First-principles data

ZrNi4As2 [P42/mnm], (001) surface, 9.3 Å film | PBEsol | density of states within about 0.2 eV of the Fermi level 0.820 states/eV per atom